formula	symmetry	method	lowest q = 0 optical phonon frequency ν_opt (minus sign if imaginary) [cm-1]
MgAsF5	Immm	PET-MAD-S 1.6 (machine-learned potential)	-309.8